When wurtzite AlN alloyed with Mg and Ta at 25% and 12.5% of the cation sites, respectively (single-domain, fully relaxed Al30Mg12Ta6N48 supercell, one special quasi-random structure) is calculated with r²SCAN+rVV10 (remark: not checked against measurements), the piezoelectric stress constant e33 is 2.05 C m⁻², the piezoelectric stress constant e31 is -0.56 C m⁻², the piezoelectric stress constant e15 is -0.27 C m⁻² and the e31,f is -1.55 C m⁻².
We ran HSE06 (partly with r²SCAN force constants) + T-matrix and Boltzmann transport on Mg_Si in diamond cubic Si (Fd-3m) (1E20 defects/cc, defect charge -2, free-carrier scattering off) (remark: the same calculation in r2SCAN missed its lab check on dopants that give free carriers) and found that its κL at 200 K is 141 W/m-K, its κL at 400 K is 72.2 W/m-K and its κL at 600 K is 49.8 W/m-K.
We ran DFT-r2SCAN on wurtzite GaN alloyed with Ca and Zr at 8.33% and 8.33% of the cation sites, respectively ((0001) film, equibiaxial strain +2%, one SQS realization (Ga40Ca4Zr4N48), single polarization domain) (remark: not checked against measurements) and found that its elastic constant C11 is 268 GPa, its elastic constant C12 is 107 GPa, its elastic constant C13 is 97 GPa, its elastic constant C33 is 262 GPa and its elastic constant C44 is 85 GPa.
We ran transition-state theory on r²SCAN+rVV10 on the reaction [C8H17O3P]H* + RuO4 → [C8H17O3P]ORuO2(OH)* at a full inhibitor layer of octylphosphonic acid (bound by OctPO3H2 + OH* → PC8H18O3* + H2O; 4.1 per nm²), less one molecule per cell, on amorphous SiO2 film surface with an areal OH density of 4.1/nm² (A = 1.45 nm², P = 10 Pa) (remark: not checked against measurements; an unconfirmed saddle; one patch of a glass that a learned potential made; the reference layer relaxed to a lower form; the slab has a lower form; with estimated vibrations) and found that its Arrhenius activation energy at 250 °C, relative to the adsorbed state is 1.21 eV, its log₁₀ of the Arrhenius prefactor for the surface reaction starting from the adsorbed state, in s⁻¹, at 250 °C is 12.1, its log10 of the surface reaction rate constant relative to the adsorbed state, k in s⁻¹, T = 250 °C is 0.4, its log10 of the reverse rate constant in s⁻¹ at 250 °C is -3.9 and its log10 of the probability of reaction per gas-surface collision at 250 °C is -10.2.
We ran RPBE on the (101) twin boundary in C54 TiSi2 (with a the shortest axis and c the longest) (remark: not checked against measurements) and found that its ideal work of separation is 3.05 J/m^2.
We ran PBEsol (partly with r²SCAN force constants) on rhombohedral zinc indium gallium oxide (ZnInGaO4) (R3m) (ordered approximant) and found that its frequency of the highest phonon mode is 19.5 THz, its directionally averaged slow transverse sound velocity is 2.95 km/s, its directionally averaged fast transverse sound velocity is 3.28 km/s and its longitudinal speed of sound vL averaged over all directions is 6.28 km/s.
When the elementary step CH3C(CH2)(CH3)NH2* + O* → CH3C(CH)(CH3)NH2* + OH* on Mo(110) is calculated with optB88-vdW//rev-vdW-DF2 (remark: the same calculation in rev-vdW-DF2 missed its lab check), the energy barrier measured from the isolated adsorbed reactants is 1.46 eV.
We ran r²SCAN+rVV10 on a polar o-phase (Pca21) HfO2 (011) film with 8 layers of metal ions and vacuum on both sides (polar direction c, 37 Å² surface cell with 1 F⁻ attached to the positive face and 1 O exchanged for F on the negative face) (remark: the same calculation in HSE06 missed its lab check; the k-mesh can miss a band edge) and found that its bulk-referenced IP on the positive side of the polarization is 8.74 eV and its bulk-based ionization potential (IP) of the negative polar face is 6.66 eV.
When the aqueous equilibrium [Ni(H2O)6]²⁺ + C4H4O4²⁻ ⇌ [Ni(C4H4O4)(H2O)5] + H2O (ligand, in any protonation state: succinate) is calculated with ωB97M-V/SMD//B3LYP-D4 with no outer waters (remark: this method missed its lab check; the method's mean absolute error on like measurements is 8.1 log units), the log stability constant (log₁₀ K) at 25 °C is 13.6 and the ΔG° of reaction at 25 °C is -77.4 kJ mol⁻¹.
We ran HSE06 + one-dimensional multiphonon theory on Ti on Si's site next to a vacancy of C in 4H-SiC (P63mc) (on the hexagonal site of C and the quasi-cubic site of Si, net spin 1 μB at charge +1 and 0 μB at charge 0) (remark: the spin is unsure; from an extrapolated curve; other routes probably dominate; such values missed their lab check badly, and real capture can be far faster) and found that its direct non-radiative multiphonon capture cross-section for electrons at 300 K, defect initially in charge state +1 is 1.4e-20 cm², its direct non-radiative multiphonon capture cross-section for electrons at 150 K, defect initially in charge state +1 is 7.7e-21 cm², its direct non-radiative multiphonon capture cross-section for electrons at 450 K, defect initially in charge state +1 is 4.5e-20 cm², its direct multiphonon rate coefficient for electron capture at T = 300 K into the defect with initial charge q = +1 is 2.8e-13 cm³/s and its activation energy of the electron capture cross-section near 300 K, charge state +1 is 0.05 eV.
We ran DFT-HSE06 on w-GaN:Nd with Nd at 4.17% of cation sites (relaxed lattice parameters and positions (zero stress), one Ga46Nd2N48 SQS, no configurational averaging) (remark: the same calculation in r2SCAN+rVV10 missed its lab check) and found that its high-frequency relative permittivity ε∞ perpendicular to c is 5.24 and its εzz^∞ (z ∥ c) is 5.36.
We ran optB88-vdW//rev-vdW-DF2 on CO2* → CO* + O* on Ru(0001) at a CO precoverage of 9.8 nm⁻² (cell cross-section 1.02 nm^2) (remark: the same calculation in rev-vdW-DF2 missed its lab check on clean surfaces' barriers; the barrier may be too high, as the path starts above the reactants' lowest state; it binds differently on the clean surface) and found that its transition-state energy relative to that on the clean surface, both referenced to the gas phase is 0.46 eV.
When a short-circuited W(110)/ZrO2(001)/W(110) capacitor with a monoclinic (P21/c) film (8 cation planes thick, clamped to the polar phase's lattice, twofold axis a along the polar phase's long axis, bcc W strained to fit the film, abrupt single-domain model, at the narrower of its two interfaces) is calculated with r²SCAN+rVV10 (remark: not checked against measurements; the film reconstructed here), the interplanar distance from the film's interfacial cation layer to the nearest electrode plane is 2.62 angstrom, the first-layer buckling of the electrode is 0.48 angstrom, the net Bader charge on the half of the electrode adjacent to the interface is 1.92 e/nm², the mean Bader charge q_Bader of the film's outermost O is -1.26 e and the z(outermost O) − z(outermost cations) in the film (z pointing outward) is 1.27 angstrom.
We ran r²SCAN+rVV10 on rev-vdW-DF2 geometries on an ordered monolayer of the alkyne C12H5F17 (R-C≡CH → RCC* + ½ H2, R = 1H,1H,2H,2H-perfluorodecyl) on bare W(110) surface (remark: this kind of calculation missed its lab check) and found that its surface coverage that minimizes the energy per molecule (out of 2.36, 2.83 and 3.54) is 3.54 molecules/nm².
When tricarbonyl(trimethylenemethane)ruthenium adsorbed on a full inhibitor layer of acetylacetone (enol) (bound by Hacac → C5H7O2* + ½ H2; 3.4 per nm²), less one molecule per cell, on bare TiN(100) (1.78 nm² cell) is calculated with r²SCAN+rVV10 (remark: its electronic state is in doubt), the min. d(H···H) between adsorbate and inhibitor is 2.23 angstrom, the height of the precursor Ru atom above the topmost heavy atom of the undisturbed layer is 3.5 angstrom and the net Bader charge of the adsorbed molecule is -0.01 e.
We ran ωB97M-V//r²SCAN+rVV10 on (dimethylamino)trimethylsilane adsorbed on OH- and NH-terminated β-Si3N4(0001) (6.0 OH/nm², 6.0 NH/nm²) (simulation cell cross-section 1.50 nm²) (remark: not checked against measurements; the slab has a lower form) and found that its ΔE_ads for the molecularly adsorbed state (negative = stable) is -0.89 eV.
We ran r²SCAN on r²SCAN+rVV10 geometries on reacted Si2H6 (split into H4Si2 (on Co) and 2 × H (on Co)) on bare Co(0001) (coverage 1.19 per nm²) (remark: other products may be lower) and found that its WF after adsorption is 4.56 eV.
We ran DFT-r2SCAN on Al2O3 (R-3c) (corundum-type structure, in biaxial tension in (0001), equal strains in the plane, free along its normal) (remark: not checked against measurements; in r2SCAN an instability sets in before the peak) and found that its theoretical biaxial strength at the first true-stress peak is 55.4 GPa, its biaxial engineering strain at peak stress is 18 % and its ideal biaxial strength normalised to the biaxial modulus (σ_max/M) is 0.091.
We ran a collision-limit estimate on ωB97M(2)//PBE0-D3(BJ) on the gas-phase reaction BH2(tBu) → BH2 + tBu (remark: not checked against measurements) and found that its log10 of an upper bound on the high-pressure rate constant in s⁻¹ at 200 °C is -25.8, its log10 of an upper bound on the high-pressure rate constant in s⁻¹ at 300 °C is -18.0 and its log10 of an upper bound on the high-pressure rate constant in s⁻¹ at 400 °C is -12.6.